Calculated properties

A defect pair of an Au substitutional and the F interstitial (Au_Si–F_i) in Si-I (charge +2, Cs but nearly C3v symmetry) was studied in HSE06 at r²SCAN's lattice, where its bond length r(F–Si) at the defect centre (64-site cell, one-point Brillouin-zone sampling) equals 1.619 angstrom.
Within RPBE at r²SCAN's lattice, a F atom occupying an O lattice site (F_O) in α-quartz SiO2 (charge -1, C1 symmetry) is found to have a F-Si bond distance at the defect site of 1.726 angstrom.